Calculated properties

With r²SCAN, we obtain for RaCaGdBiO<sub>6</sub> (C2/c, monoclinic) a zz component of the Gd electric-field-gradient tensor in its principal axis system of -10.0 ×10²¹ V/m², a gadolinium electric field gradient (EFG) asymmetry parameter of 0.19, a modulus of the gadolinium nuclear quadrupole coupling e²Qq/h of 307 MHz, a highest Gd NQR frequency of 155 MHz, a zz component of the Bi electric-field-gradient tensor in its principal axis system of -10.8 ×10²¹ V/m² and a bismuth electric field gradient (EFG) asymmetry parameter of 0.15. With r²SCAN, we obtain for potassium lutetium double phosphate (K<sub>3</sub>Lu(PO<sub>4</sub>)<sub>2</sub>) (P2<sub>1</sub>/m, monoclinic) a zz component of the Lu electric-field-gradient tensor in its principal axis system of 9.25 ×10²¹ V/m², a lutetium electric field gradient (EFG) asymmetry parameter of 0.58, a modulus of the lutetium nuclear quadrupole coupling e²Qq/h of 780 MHz and a highest Lu NQR frequency of 161 MHz. Calculations on Cs4Na2BiAs (P-6m2) with r²SCAN+rVV10 yield a zz component of the Bi electric-field-gradient tensor in its principal axis system of 0.40 ×10²¹ V/m², a bismuth electric field gradient (EFG) asymmetry parameter of 0.00, a modulus of the bismuth nuclear quadrupole coupling e²Qq/h of 4.03 MHz, a highest Bi NQR frequency of 0.672 MHz, a zz component of the As electric-field-gradient tensor in its principal axis system of -4.19 ×10²¹ V/m² and an arsenic electric field gradient (EFG) asymmetry parameter of 0.00. With r²SCAN, we obtain for La<sub>4</sub>PtIn (F-43m, cubic) a zz component of the In electric-field-gradient tensor in its principal axis system of 8.03 ×10²¹ V/m², an indium electric field gradient (EFG) asymmetry parameter of 0.00, a modulus of the indium nuclear quadrupole coupling e²Qq/h of 150 MHz and a highest In NQR frequency of 25.0 MHz. Calculations on TlCaCdBr<sub>5</sub> (C2/c, monoclinic) with r²SCAN+rVV10 yield a zz component of the Tl electric-field-gradient tensor in its principal axis system of 13.5 ×10²¹ V/m², a thallium electric field gradient (EFG) asymmetry parameter of 0.00, a zz component of the Ca electric-field-gradient tensor in its principal axis system of -2.07 ×10²¹ V/m², a calcium electric field gradient (EFG) asymmetry parameter of 0.12, a modulus of the calcium nuclear quadrupole coupling e²Qq/h of 2.04 MHz and a highest Ca NQR frequency of 0.437 MHz. With r²SCAN, we obtain for Ca<sub>2</sub>Mg<sub>3</sub>Ir<sub>2</sub>Ga (Cm, monoclinic) a zz component of the Ga electric-field-gradient tensor in its principal axis system of 7.57 ×10²¹ V/m², a gallium electric field gradient (EFG) asymmetry parameter of 0.35, a modulus of the gallium nuclear quadrupole coupling e²Qq/h of 31.3 MHz and a highest Ga NQR frequency of 16.0 MHz. With r²SCAN, we obtain for LaMgPd<sub>4</sub> (F-43m, cubic) a zz component of the La electric-field-gradient tensor in its principal axis system of 0.00 ×10²¹ V/m², a zz component of the Mg electric-field-gradient tensor in its principal axis system of 0.00 ×10²¹ V/m², a zz component of the Pd electric-field-gradient tensor in its principal axis system of -8.64 ×10²¹ V/m², a palladium electric field gradient (EFG) asymmetry parameter of 0.00, a modulus of the palladium nuclear quadrupole coupling e²Qq/h of 138 MHz and a highest Pd NQR frequency of 41.4 MHz. Calculations on NaAgSnSe<sub>3</sub> (P2<sub>1</sub>/m, monoclinic) with r²SCAN+rVV10 yield a zz component of the Sn electric-field-gradient tensor in its principal axis system of -7.13 ×10²¹ V/m² and a tin electric field gradient (EFG) asymmetry parameter of 0.51.